Computed values

[PBE] LaCoPd4 in P4/mmm: V/N = 17.1 A^3/atom
[r2SCAN+U] LiNiVF7 in C2221: magnetic moment = 0.00 μ_B/atom
[r2SCAN+rVV10] RbNbBr6 in R-3: D_calc = 4.33 g cm⁻³, decomposition energy ΔEd (compound minus competing phases) = 12 meV atom⁻¹, cohesive energy (E_coh) = 3.34 eV per atom
[HSE06+D3] Cs2WO2F4 in Cm: V/N = 18.7 A^3/atom
[PBE] Mn3Co4Sn in Im-3m: ΔEf = 0.01 eV per atom
[HSE06] AuPTe in P21: calculated energy gap = 0.90 eV
[r2SCAN] Hf2CoCuGa2 in P3m1: D_calc = 10.83 g cm⁻³, cohesive energy (E_coh) = 4.92 eV per atom, total DOS at the Fermi energy = 0.38 per eV per atom
[PBE] K2(NH3)H2 in P-1: calculated Eg (direct) = 3.68 eV
[r2SCAN] NaHF2 in I4/mcm: D_calc = 2.70 g cm⁻³, decomposition energy ΔEd (compound minus competing phases) = 18 meV atom⁻¹, cohesive energy (E_coh) = 3.66 eV per atom; vs lab value: NaHF2 (R-3m): density 2.14 g/cm³
[r2SCAN] Ir2CoGe in I4/mcm: V/N = 13.7 A^3/atom
[r2SCANh] NaLaOS in P4/nmm: calculated Eg (direct) = 4.31 eV, D_calc = 4.40 g cm⁻³, decomposition energy ΔEd (compound minus competing phases) = 70 meV atom⁻¹
[r2SCAN+U] Mn2F5 in P-1: V/N = 12.5 A^3/atom
[PBE] ZrTi2O3 in P-62m: ΔEf = -2.54 eV per atom
[r2SCAN] Ca3Mn2As2F4 in I4/mmm: magnetic moment = 0.00 μ_B/atom
[r2SCAN] LiCrSe2 in Pnma: calculated Eg (direct) = 1.31 eV
[r2SCAN] FeCo2Ir5 in Immm: V/N = 13.3 A^3/atom
[r2SCAN] Mn2Co5Sb in P4/mmm: magnetic moment = 1.94 μ_B/atom
[r2SCAN] Zr2BeB3 in P-6m2: magnetic moment = 0.00 μ_B/atom
[PBE] InBr3 in C2/m: ΔEf = -0.84 eV per atom
[r2SCAN] ordered AcHf0.5Ti0.5O3 in P21/c: magnetic moment = 0.00 μ_B/atom
[r2SCAN+rVV10] NbMoSe2I2 in Imm2: current spin polarization P (maximized over direction) = 0.0 %, maximal altermagnetic spin-splitting energy = 0.00 eV, average AM spin splitting = 0.000 eV
[r2SCAN] MgBe2O3 in Pca21: magnetic moment = 0.00 μ_B/atom
[PBE] Cs3OCl in Pnma: D_calc = 4.07 g cm⁻³, decomposition energy ΔEd (compound minus competing phases) = 0 meV atom⁻¹, cohesive energy (E_coh) = 2.73 eV per atom
[r2SCAN] double perovskite Cs2CuInBr6: D_calc = 4.87 g cm⁻³, decomposition energy ΔEd (compound minus competing phases) = 31 meV atom⁻¹, cohesive energy (E_coh) = 2.89 eV per atom
[a test of r2SCAN's magnetic order (no splitting calculated)] Sr2Pb2SmCu3O8 in P4/mmm: HSE06-calculated average altermagnetic (AM) splitting of opposite-spin bands = 0.000 eV
[r2SCAN] LuGaO3 in R-3: V/N = 11.5 A^3/atom
[r2SCAN] MnCo4Ga2Al in I4/mmm: magnetic moment = 0.63 μ_B/atom
[r2SCANh] CsAs3O4Cl2 in P1: V/N = 23.3 A^3/atom
[r2SCAN+U] Li4CrBr6F in F-43m: D_calc = 3.17 g cm⁻³, decomposition energy ΔEd (compound minus competing phases) = 63 meV atom⁻¹
[r2SCAN] Dy2CuO4 in Cmce (remark: 4f moments left out): maximum magnetic moment on an individual atom = 0.49 μ_B, net magnetization = 0.00 T, min(E_non-FM) − EFM = -99 meV per magnetic atom
[r2SCAN+D4] BiSb2S2 in C2/m: calculated energy gap = 0.36 eV
[r2SCAN+U] Ti7F27 in C2 (remark: the magnetic order is undecided): magnetic moment = 0.03 μ_B/atom